Simulation summary

Calculations on AsGaIn≡As• near Al<sub>2</sub>O<sub>3</sub> on As-terminated In<sub>0.5</sub>Ga<sub>0.5</sub>As(001) (1.3 Å into the In0.5Ga0.5As from interface 1, the upper As-terminated (001) face of In0.5Ga0.5As against Al2O3, total charge -1, reaction: As-H + H in a bond of the channel → bare As + H2) with r2SCAN (remark: one path at one site in one model; an end point may not be fully relaxed; may include a change elsewhere in the stack; the path dips below its start; the reactants have a lower arrangement; not checked against measurements) yield a forward barrier of 0.49 eV.
Calculations on a C DB backed by three Si atoms near the interface of SiO<sub>2</sub> with the polar faces of 4H-SiC, interface model 2 (0.8 Å into the 4H-SiC from interface 2, the C face, (000-1), of 4H-SiC against SiO2, total charge 0, reaction: C• + H2 → C-H + H) with LC-ωPBE (remark: one path at one site in one model; the start is hardly a minimum; the same calculation in HSE06 missed its lab check) yield a forward barrier of 0.07 eV and a reaction energy (final less initial state) of -0.34 eV.
Calculations on a Si-centred dangling bond with mixed Si₂Ge back-bonding near SiO<sub>2</sub> on Si-strained Si<sub>0.5</sub>Ge<sub>0.5</sub>(001) (0.8 Å into the Si0.5Ge0.5 from interface 2, total charge +1, reaction: Si-H + H on an anion → bare Si + H2) with HSE06 (remark: one path at one site in one model; the H2 is bound to the site; the reactants have a lower arrangement; this method missed its lab check) yield a forward barrier of 0.25 eV and a reaction energy (final less initial state) of -0.02 eV.
With r²SCAN+rVV10, we obtain for V_O defect in the interface region of SiO<sub>2</sub> on Si(110) (5.0 Å into the amorphous SiO2 from interface 1, total charge 0, reaction: Si-Si + a free H atom → Si• + H-Si, or a bridge of H) (remark: one path at one site in one model; not checked against measurements) a forward barrier of 0.95 eV, a reverse barrier of 2.41 eV and a reaction energy (final less initial state) of -1.46 eV.
With RPBE, we obtain for a Si dangling bond (backed by two O and one Si) near the interface of SiO2 on Si0.75Ge0.25(110) strained to Si (1.4 Å into the amorphous SiO2 from interface 1, total charge 0, reaction: Si-H + NH3 → Si-NH2 + H2) (remark: one path at one site in one model; an end point may not be fully relaxed; more than one step, with one saddle converged; not checked against measurements) a forward barrier of 0.88 eV and a reverse barrier of 0.88 eV.
With HSE06, we obtain for V_O defect in the interface region of HfO<sub>2</sub> on Si(001) (6.5 Å into the amorphous HfO2 from interface 1, the upper (001) face of Si against HfO2, total charge +1, reaction: H in the O vacancy → the vacancy + H on a nearby anion) (remark: one path at one site in one model; not checked against measurements) a forward barrier of 2.43 eV, a reverse barrier of 0.14 eV and a reaction energy (final less initial state) of 2.29 eV.
With HSE06, we obtain for an O vacancy near the interface of SiO2 on GaN(1-100) (0.7 Å into the amorphous SiO2 from interface 1, total charge 0, reaction: the O vacancy + H2 → 2 H on its cations) (remark: one path at one site in one model; an end point may not be fully relaxed; the path dips below its start; not checked against measurements) a forward barrier of 1.71 eV.
With r2SCAN, we obtain for •C(C)_3 defect near the interface of SiO<sub>2</sub> on diamond(111) (0.7 Å into the diamond from interface 1, total charge 0, reaction: C• + H2 → C-H + H) (remark: one path at one site in one model; not checked against measurements) a forward barrier of 0.55 eV, a reverse barrier of 0.45 eV and a reaction energy (final less initial state) of 0.10 eV.
With HSE06+D3(BJ), we obtain for a regular O atom near the interface of amorphous Al2O3 on SnO(001) (3.8 Å into the amorphous Al2O3 from interface 2, total charge +1, reaction: O-H → H on another O, sought towards the channel's middle) (remark: one path at one site in one model; an end point may not be fully relaxed; not checked against measurements) a forward barrier of 0.93 eV.
With HISS, we obtain for a dangling bond on an N atom bonded to three Ga, near the HfO<sub>2</sub>–GaN(0001) interface (1.1 Å into the GaN from interface 2, the N face, (000-1), of GaN against HfO2, total charge +1, reaction: N-H + H on an anion → bare N + H2) (remark: one path at one site in one model; the bonds that change differ from those named; may include a change elsewhere in the stack; more than one step, with one saddle converged; a lower spin state wasn't relaxed; not checked against measurements) a forward barrier of 5.98 eV.
Calculations on a near-interface Si dangling bond with two Si and one Ge back-bonds in the HfO<sub>2</sub>/SiO<sub>2</sub>/Si-strained Si<sub>0.75</sub>Ge<sub>0.25</sub>(001) stack (0.4 Å into the Si0.75Ge0.25 from interface 1, the upper (001) face of Si0.75Ge0.25 against SiO2, total charge 0, reaction: Si• + NH3 → Si-NH2 + H) with RPBE (remark: one path at one site in one model; the bonds that change differ from those named; the released atom ends up bonded, not free; not checked against measurements) yield a forward barrier of 1.51 eV.
Calculations on Si dangling bond with two Si and one O back bonds near the Si(001)/HfSiO<sub>4</sub> interface (0.7 Å into the Si from interface 1, the upper (001) face of Si against HfSiO4, total charge 0, reaction: Si-H + HF → Si-F + H2) with HISS (remark: one path at one site in one model; not checked against measurements) yield a forward barrier of 0.64 eV, a reverse barrier of 1.67 eV and a reaction energy (final less initial state) of -1.04 eV.
Calculations on an undercoordinated In with one dangling bond, two bonds to P and one to O near the interface of Al<sub>2</sub>O<sub>3</sub>-capped, In-terminated InP(001) (0.4 Å into the InP from interface 2, the lower cation-terminated (001) face of InP against Al2O3, total charge +1, reaction: In-H + H in a bond of the channel → bare In + H2) with HISS (remark: one path at one site in one model; the bonds that change differ from those named; the reactants have a lower arrangement; not checked against measurements) yield a forward barrier of 0.81 eV.
With RPBE, we obtain for an O vacancy near the interface of GeO2 on Ge(001) (5.1 Å into the amorphous GeO2 from interface 2, total charge 0, reaction: Ge-Ge + HF → Ge-F + H-Ge) (remark: one path at one site in one model; may include a change elsewhere in the stack; not checked against measurements) a forward barrier of 1.15 eV, a reverse barrier of 1.64 eV and a reaction energy (final less initial state) of -0.49 eV.
With RPBE, we obtain for a regular Al-O bond near the interface of Al2O3 on Si(001) (1.8 Å into the amorphous Al2O3 from interface 1, the upper (001) face of Si against Al2O3, total charge 0, reaction: Al-O + H2 → Al-H + H-O) (remark: one path at one site in one model; not checked against measurements) a forward barrier of 1.47 eV, a reverse barrier of 0.50 eV and a reaction energy (final less initial state) of 0.97 eV.